crystal & space group & system & theory & remark & result \\
\hline
SiH$_{2}$Br$_{2}$* → SiHBr$_{2}$* + H* on Si-terminated ZrSi$_{2}$(021) (c < a < b) & - & - & harmonic transition-state theory on r2SCAN+rVV10//rev-vdW-DF2 & the same calculation in rev-vdW-DF2 missed its lab check on barriers & log10 k$_{fwd}$ (s⁻¹) at 200 °C 11.9; log10 k$_{fwd}$ (s⁻¹) at 300 °C 12.1; log10 k$_{fwd}$ (s⁻¹) at 400 °C 12.2; log10 k$_{b}$ (s⁻¹ per site, unit coverages) at 300 °C -0.3; base-10 logarithm of the reactive sticking coefficient at 300 °C -0.5 \\
a-SiO$_{2}$ (4.1 OH/nm²) & - & band of the O-H stretch of hydrogen-bonded OH bonded to Si (the higher in wavenumber of 2 such; one mode per cell) at the reacting site after the step (O)2Hf(NEtMe)2* + H2O → (O)2Hf(NEtMe)(OH)* + HNEtMe (earlier: Hf(NEtMe)4 binds at O-H and loses NEtMe as HNEtMe, then the grafted group loses NEtMe as HNEtMe to another O-H), 1.5 nm² cell & rev-vdW-DF2 & such values missed their lab check in r2SCAN+rVV10; one small patch, and a learned potential made the glass; the product may have lower forms & ν̃_harm 3343 1/cm \\
six-coordinate site of α-AlF$_{3}$(01$\bar{1}$2) & - & reaction Al* + 3 F* + 3 CF3COOH(g) → Al vacancy + Al(CF3COO)3(g) + 3 HF(g) at a top Al atom (originally bonded to 6 F), 1.92 nm² cell & ωB97M-V//r2SCAN+rVV10 & r2SCAN+rVV10 missed its lab check on which materials etch & energy of the overall reaction per atom removed 5.48 eV \\
MnCl$_{2}$(10$\bar{1}$4) slab & - & reaction Mn* + 2 Cl* + 2 HCOOH(g) → Mn vacancy + Mn(HCOO)2(g) + 2 HCl(g) at a top Mn atom (originally bonded to 5 Cl), 1.58 nm² cell & rev-vdW-DF2//r2SCAN+rVV10 & r2SCAN+rVV10 missed its lab check on which materials etch & energy of the overall reaction per atom removed 2.74 eV \\
InGaZnO$_{4}$ quenched into the amorphous state at 3 K ps⁻¹ & - & random O atom, defect-free & LAK with a full core hole on r2SCAN geometries & such values missed their lab check; a learned potential made the glass & site-averaged oxygen K-edge X-ray absorption onset for the 3 atoms bound to 1 gallium and 3 zinc (taken at 0.25 Mb after 1 eV broadening and calibration to the experimental peak of ZnO) 532.27 eV; site-averaged oxygen K-edge X-ray absorption onset for the 5 atoms bound to 2 indium and 1 gallium (taken at 0.25 Mb after 1 eV broadening and calibration to the experimental peak of ZnO) 531.74 eV; O K-edge onset for O bonded to 2 In + 1 Ga + 1 Zn (σ = 0.25 Mb, 1 eV broadening, calibrated to expt. ZnO peak, avg. of 5 sites) 532.13 eV; site-averaged oxygen K-edge X-ray absorption onset for the 3 atoms bound to 2 indium and 2 zinc (taken at 0.25 Mb after 1 eV broadening and calibration to the experimental peak of ZnO) 531.61 eV; site-averaged oxygen K-edge X-ray absorption onset for the 3 atoms bound to 3 indium and 1 zinc (taken at 0.25 Mb after 1 eV broadening and calibration to the experimental peak of ZnO) 531.52 eV \\
dissociation of adsorbed WOF into adsorbed WF and O on F-covered, Si-terminated tetragonal WSi$_{2}$(112) (9.6 F nm⁻²) & - & 1.24 nm² cell & harmonic transition-state theory on rev-vdW-DF2 & this method missed its lab check on clean surfaces' barriers; the surface itself rearranges; the barrier may be too high, as the path starts above the reactants' lowest state; may include a further rebuilding of the surface & log10 k$_{b}$ (s⁻¹ per site, unit coverages) at 300 °C 0.1 \\
rutile TiO$_{2}$ & P4$_{2}$/mnm, no. 136 & substitutional vanadium on the titanium site, charge 0, spin 1/2, about C2v symmetry, nucleus: O with 3 Ti at 1.91 to 2.02 Å, 4.62 Å from the atom with the most spin, mean of 4 alike & r2SCAN on HSE06 geometries & its structure isn't quite that of the measured centre; in a test radical the isotropic part was over 25% off the all-electron value & ¹⁷O hyperfine coupling (A$_{xx}$ + A$_{yy}$ + A$_{zz}$)/3 -0.27 MHz; ¹⁷O anisotropic HFCC A$_{aniso}$ (A∥ = A$_{iso}$ + 2A_aniso) -0.21 MHz \\
diamond-cubic Ge & Fd-3m & As on Ge's site next to a vacancy of Ge, net spin 1 μB at charge -2 and 0 μB at charge -3 & HISS & such values missed their lab check & E$_{rel}$ (q = -2, from the q = -3 geometry) 0.10 eV; S (q = -2, from the q = -3 geometry) 8.5; effective phonon frequency ħΩ for charge state -2 in the -2/-3 configuration coordinate diagram 12 meV; E$_{rel}$ (q = -3, from the q = -2 geometry) 0.13 eV; S (q = -3, from the q = -2 geometry) 10; effective phonon frequency ħΩ for charge state -3 in the -2/-3 configuration coordinate diagram 12 meV \\
Ga1 P1 & - & Ge$_\text{P}$ defect, charge 0, spin 1/2, about C1 symmetry, nucleus: P with 4 Ga at 2.36 to 2.38 Å, 3.89 Å from the atom with the most spin & DD-PBE0 on HSE06 geometries & sensitive to the k-mesh & net unpaired spin inside the atomic Voronoi polyhedron 0.052 electrons \\
HF-mediated Si–N bond cleavage in the SiF$_{3}$-NHSiF$_{3}$ cluster model of SiN_x in water & - & 3 further explicit waters, etchant at 1 mol/L, associative path & LC-ωPBE-D3(BJ)/SMD//B3LYP-D4 & this method missed its lab check & reactant-complex free energy at 25 °C, referenced to the free reactants 23.4 kJ mol⁻¹; first transition-state Gibbs energy referenced to infinitely separated reactants (silicon–fluorine bond formation and 2 hydrogen transfers, 25 °C) 27.7 kJ mol⁻¹; ΔG for forming the first intermediate, an adduct, from the separate reactants at 25 °C -23.4 kJ mol⁻¹; Gibbs free energy of TS2 (Si–O bond formation) relative to the separated reactants at 25 °C 10.9 kJ mol⁻¹; Gibbs free energy of the second intermediate (adduct) relative to the separated reactants at 25 °C 6.7 kJ mol⁻¹; free energy of adduct intermediate IM3 with respect to the isolated reactants at 25 °C -38.6 kJ mol⁻¹ \\
a free-standing (01-11) film of 6 cation layers cut from hexagonal (P-3m1) La2O3 & - & indexed on a 3.9 × 3.9 × 6.1 Å cell, at +2% biaxial strain, bare & r2SCAN+rVV10 & not checked against measurements & mean cation q$_{Bader}$ (cation layer 1 from the surface, two-face average) 2.07 e; mean cation q$_{Bader}$ (cation layer 2 from the surface, two-face average) 2.08 e; mean cation q$_{Bader}$ (cation layer 3 from the surface, two-face average) 2.08 e \\
HfCp2NCl adsorbed on Hf/N-terminated HfN(100) & - & - & optB88-vdW//rev-vdW-DF2 & the same calculation in rev-vdW-DF2 missed its lab check & energy of formation from Hf(s), CH$_{4}$(g), HCl(g), NH$_{3}$(g) and H$_{2}$(g) 5.24 eV \\
reaction NiCp(NO)* → Ni(NO)* + (Cp)* on Al/Ni-terminated NiAl(110) precovered with 22.4 Ni per nm² & - & 0.94 nm² cell & harmonic transition-state theory on rev-vdW-DF2 & this method missed its lab check on clean surfaces' barriers; the surface itself rearranges; the layer rearranges into a higher form than its reference, and a lower one may exist; only an estimate, as no saddle converged; may be too fast, as any rise to the separated fragments isn't counted & base-10 logarithm of the reactive sticking coefficient at 300 °C 0.0 \\
transition state of the gas-phase protolysis Sc(MeCp)3 + CH3OH → Sc(CH3O)(MeCp)2 + MeCpH & - & singlet path; MeCpH: 1-methylcyclopentadiene & ωB97X-D3(BJ) & - & r_Sc–C (breaking bond) 2.69 angstrom; Mayer bond order of the scissile scandium–carbon bond 0.56; r_H–O (breaking bond) 1.30 angstrom; Mayer bond order of the scissile hydrogen–oxygen bond 0.33; d(Sc–O) of the forming bond 2.07 angstrom; Mayer bond order (MBO) of the Sc–O bond being formed 0.56 \\
Al1 N2 Ti1 & I4$_{1}$/amd, no. 141 & vacancy-mediated palladium diffusion on the nitrogen sublattice, an ordered alloy & PBEsol on r2SCAN geometries & not checked against measurements & vacancy–solute binding energy, positive for attraction 0.89 eV \\
amorphous In-Zn-O with In:Zn = 1:1 & - & Zn atom (bonded to 4 O; 2.05 Å from the defect) at an O vacancy with one H 3.6 Å away (charge -1; as H on metal; the missing O was bonded to 1 In and 3 Zn; the metals nearest to the vacant site are In at 2.0 Å, Zn at 2.1 Å, In at 2.4 Å, In at 2.6 Å and Zn at 3.1 Å) & DFT-r2SCAN & such values missed their lab check; a learned potential made the glass; it may ionize in a larger cell; metals trap two of the electrons, and in HSE06 such forms are almost never as stable as charge +1 & ⁶⁷Zn NQCC (C_Q) 18.6 MHz; asymmetry parameter of the nuclear quadrupole interaction 0.43 \\
initially bare Si-Co-Si-trilayer-terminated CoSi$_{2}$(111) after adsorption of 12.8 S per nm² & - & removal of one surface atom as SiS(g), 1.10 nm² cell & RPBE//r2SCAN+rVV10 & not checked against measurements; a rebuilt layer, which a real surface needn't reach; an upper bound & energy of removal at the most favourable site found, using surface ligands where any are needed 2.25 eV \\
individual sodium adatom on the surface of monolayer 1T-ZrS$_{2}$ & - & - & r2SCAN+rVV10 & this method missed its lab check on metal adatoms; may depend on the cell and k-mesh & E$_{ads}$ (vs. isolated atom, negative = bound) -2.647 eV \\
Si3N4 on the polar faces of GaN & - & N vacancy (charge +1; 4.0 Å into the amorphous Si3N4 from the interface at the N face (000-1) of GaN; nearest its centre are Si at 1.3 Å, N at 2.1 Å and Si at 2.1 Å) in a stack & PBEsol on HSE06 geometries & atoms' shifts narrowly missed their lab check; one small model of the interface & Si 2p ΔBE due to the defect (initial state, single atom, r = 1.3 Å from the defect centre) 1.02 eV; N 1s ΔBE due to the defect (initial state, single atom, r = 2.1 Å from the defect centre) 2.09 eV; Si 2p ΔBE due to the defect (initial state, single atom, r = 2.1 Å from the defect centre) 0.25 eV; N 1s ΔBE due to the defect (initial state, single atom, r = 2.3 Å from the defect centre) 1.04 eV; Si 2p ΔBE due to the defect (initial state, single atom, r = 2.4 Å from the defect centre) 0.53 eV; N 1s ΔBE due to the defect (initial state, single atom, r = 2.6 Å from the defect centre) 0.45 eV \\
unsupported (110) slab of rutile SnO$_{2}$ (space group P42/mnm) containing 4 cation layers & - & 2×1 cell, with 2 × (O added as a peroxide) on each face per 43 Å² cell & LDA on r2SCAN+rVV10 geometries & not checked against measurements & γ$_{surf}$ (mean of both faces, relative to the crystal and free O2 at 0 K) 1.6 J m⁻²; ΔE vs. bulk rutile (P42/mnm) + free O$_{2}$ at 0 K 548.3 meV per cation; adsorption energy per O atom as peroxide, relative to the bare film and O$_{2}$ (negative if favorable) 0.388 eV; absolute vacuum-level difference between the two surfaces 0.00 eV \\
SiO$_{2}$/Si(001) under 1.5% biaxial compressive strain & - & Si atom (bonded to 4 Si at 2.33 to 2.34 Å; 2.6 Å from the defect's centre; 8.9 Å into the Si from the other interface) at interstitial H (charge -1; 9.0 Å into the Si from the interface) in a stack & r2SCAN ΔSCF on HSE06 geometries & atoms' shifts narrowly missed their lab check; one small model of the interface; the frozen core made Si's shifts 12% too large in test molecules & Si 2p CLS vs. the same atom with the defect absent -0.57 eV \\
one Ne atom on free-standing pristine monolayer InSe & - & - & r2SCAN+rVV10 & - & ZPE corr. at the pass-through TS vs. free gas 0.041 eV \\
amorphous In-Ga-Zn oxide (In:Ga:Zn = 2:3:1) & - & O atom (bonded to 1 In and 2 Ga; 2.72 Å from the defect) at an O vacancy (charge +2; the missing O was bonded to 2 Ga and 1 Zn; nearest metals Ga at 1.7 Å, Ga at 2.3 Å, Zn at 2.5 Å, Ga at 3.4 Å and Zn at 3.7 Å) & HSE06 on r2SCAN geometries & such values missed their lab check; a learned potential made the glass; includes a lasting rearrangement of the glass & ¹⁷O QCC (C_Q) 4.17 MHz \\
reaction Ir(acac)3(g) + 3 chd(g) → Ir(s) + 7/2 C6H6(g) + 6 CH3CHO(g) & - & acac: acetylacetonate, chd: 1,3-cyclohexadiene & ωB97M-V with measured sublimation enthalpies & this method missed its lab check & ΔH_298K for the reaction 0.31 eV \\
H-terminated Si(100)-(2×1) with one H per dimer atom & - & reaction Si-H* + SiH3Me → Si-SiH2Me* + H2 (ligand exchange on a hydrogen-ended surface), 1.18 nm² cell & rev-vdW-DF2//r2SCAN+rVV10 & not checked against measurements; a lower path may exist; a state may be no true minimum & backward activation energy from the adsorbed product complex 2.41 eV \\
vertical stack of monolayer WSe$_{2}$ (top) and polar monolayer CuBiP$_{2}$Se$_{6}$ (bottom) & - & 2×2 on 1×1 cells, the polar layer strained to fit, the polar layer's dipole towards WSe2, which lies on its side with the Cu & rev-vdW-DF2 & not checked against measurements & E$_{VBM}$ − E$_{vac}$ (top side) -5.327 eV; CBM energy referenced to the top-surface vacuum level -4.368 eV \\
CoSi & P213 & I trapped at a vacancy of Co, I next to 6 Co and 7 Si, one Si atom moved from its own site to a site of Co, including the vacancy's formation, I taken from HI with release of H2, removed Co referred to the pure element & PBEsol on rescaled r2SCAN geometries & not checked against measurements & solution energy E$_{sol}$ excluding zero-point energy 9.11 eV; energy of solution corrected for zero-point vibrations using r2SCAN frequencies 9.14 eV \\
(0001) surface of β-Si$_{3}$N$_{4}$ bearing 6.0 NH$_{2}$ and 6.0 NH per square nanometer & - & band of the bend of NH bonded to Ru and Si (mixed with the bend of CH bonded to two C and Ru; the higher in wavenumber of 2 such; one mode per cell) at the reacting site after the step N-H* + RuCp2 → N-Ru(C5H5)* + CpH, 1.5 nm² cell & HSE06-D3(BJ) & such values missed their lab check in r2SCAN+rVV10; the product may have lower forms & ν̃_harm 1045 1/cm \\
O2 adsorbed on fluorinated bixbyite In2O3(111), with 10.1 F per nm² & - & coverage 0.56 per nm², intact & RPBE-D3//r2SCAN+rVV10 & not checked against measurements; one of several forms of this termination & adsorption energy (negative if bound) -0.09 eV \\
ordered Mg$_{0.5}$Zn$_{0.5}$Se & P$\bar{4}$m2, no. 115 & Na$_\text{Mg}$ defect, an ordered alloy & r2SCAN+rVV10 & - & N$_{unpaired}$ (q = +1) 0.0; N$_{unpaired}$ (q = 0) 1; N$_{unpaired}$ (q = -1) 0.0 \\
S substituted on the Cu sublattice at the Al-terminated θ-CuAl$_{2}$(001) ‖ O-terminated α-quartz SiO$_{2}$(0001) coincidence interface & - & one solute atom per 1.08 nm², matched at 3:5 surface cells, rotated by 15°, SiO2 strained by 3.5% and -0.4% & RPBE & not checked against measurements; an idealized interface, with no sites tried inside the SiO2; the partner has distorted; the solute relaxes over 1 Å off that site & segregation energy from its most stable form, off the lattice sites beside an empty Cu site, in bulk CuAl2 (negative if bound) (most stable site) -2.11 eV \\
Ru & P6$_{3}$/mmc, no. 194 & pair of boron and hydrogen interstitials, 96-site supercell, 2.72 Å apart, sharing 2 host neighbours, B beside 6 Ru, H beside 6 Ru & DFT-r2SCAN & - & change in total relaxation volume on association of the two defects -0.1 Å³; largest displacement among the host lattice atoms 0.13 angstrom; net Bader charge of boron -0.04 e; minimum B-Ru distance 2.02 angstrom; net Bader charge of hydrogen -0.20 e; minimum H-Ru distance 1.92 angstrom \\